Calculated properties

Calculations on the (100) surface of BaAg2Sn2 (space group I4/mmm) (9.6 Å film) with PBEsol+D3(BJ) (remark: doubtful: it includes the strain energy of another functional's geometry) yield a surface energy of 1.12 J/m².

With SevenNet-l3i5 (machine-learned potential), we obtain for the (1 1 0) surface of Cs2AgRhF6 (space group Fm-3m) (9.3 Å thick film) a surface energy of 0.26 J/m².

Calculations on the (1 1 0) surface of Ru2PtNiAl4 (space group P4mm) (8.5 Å thick film) with HSE06 (remark: doubtful: it includes the strain energy of another functional's geometry) yield a surface energy of 1.97 J/m².

With LDA, we obtain for the (10-10) surface of Y3AsS2 (space group P-3m1) (6.8 Å thick film) (remark: doubtful: it includes the strain energy of another functional's geometry) a surface energy of 1.46 J/m².

Calculations on the (0 0 1) surface of NbPtGe (space group Pnma) (3.7 Å thick film) with PBEsol yield a surface energy of 1.86 J/m².

Calculations on the (010) surface of Ga5P3As2 (space group Cm) (5.9 Å film) with HSE06 yield a surface energy of 0.82 J/m².

With MACE-MPA-0 (machine-learned potential), we obtain for the (1 1 0) surface of BaGa2Al4 (space group Cmmm) (8.6 Å thick film) a surface energy of 0.54 J/m².

With r²SCAN, we obtain for the (1 1 0) surface of Nb5CrMn4 (space group P4/mmm) (6.4 Å thick film) a surface energy of 2.23 J/m².

With PET-OMat-S (machine-learned potential), we obtain for the (1 0 0) surface of PuAl4 (space group Imma) (8.8 Å thick film) (remark: not the ground state) a surface energy of 1.15 J/m².

Calculations on the (0001) surface of TiZn6 (space group R-3m) (13.8 Å film) with PBEsol yield a surface energy of 1.20 J/m².

Calculations on the (1 1 0) surface of B1 plutonium telluride (10.9 Å thick film) with MACE-MPA-0 (machine-learned potential) yield a surface energy of 0.78 J/m².

With HSE06, we obtain for the (11-20) surface of lanthanum indium oxide (LaInO3) (space group P63/mmc) (7.6 Å thick film) a surface energy of 0.90 J/m².

With LDA, we obtain for the (0 0 1) surface of SrY2F8 (space group C2) (15.4 Å thick film) (remark: doubtful: it includes the strain energy of another functional's geometry) a surface energy of 0.75 J/m².

With r²SCAN, we obtain for the (1 0 0) surface of SrMgIn3 (space group I-4m2) (9.3 Å thick film) a surface energy of 0.74 J/m².

With PET-OMat-S (machine-learned potential), we obtain for the (0 1 0) surface of Y3Sc2AlN6 (space group C2/m) (14.7 Å thick film) a surface energy of 2.07 J/m².

Calculations on the (100) surface of α-V2O5 (space group Pmmn) (7.1 Å film) with r2SCAN+D3(BJ)-ATM yield a surface energy of 0.63 J/m².

With MACE-MPA-0 (machine-learned potential), we obtain for the (0 0 1) surface of Hf2TiO6 (space group P42/mnm) (4.7 Å thick film) a surface energy of 2.44 J/m².

With LDA, we obtain for the (1 0 0) surface of CdCoOS (space group P4/nmm) (11.2 Å thick film) (remark: doubtful: it includes the strain energy of another functional's geometry) a surface energy of 1.09 J/m².

Calculations on the (001) surface of BaCu2HfSe4 (space group I222) (8.5 Å film) with PBEsol yield a surface energy of 0.23 J/m².

Calculations on the (10-11) surface of Pt2NiIn4 (space group R-3m) (7.2 Å thick film) with PBEsol yield a surface energy of 0.88 J/m².

With PET-MAD-S 1.6 (machine-learned potential), we obtain for the (1 1 0) surface of CaRhN (space group P4/mmm) (10.1 Å thick film) a surface energy of 0.81 J/m².

With AM05, we obtain for the (1 0 0) surface of Cu3Al5 (space group C2/m) (4.6 Å thick film) (remark: doubtful: it includes the strain energy of another functional's geometry) a surface energy of 1.46 J/m².

Calculations on the (0 1 0) surface of MgCd2SSe2 (space group Cmc21) (10.9 Å thick film) with MACE-MPA-0 (machine-learned potential) yield a surface energy of 0.32 J/m².

Calculations on the (11-20) surface of BaAlSnH (space group P3m1) (9.1 Å thick film) with PBEsol yield a surface energy of 0.82 J/m².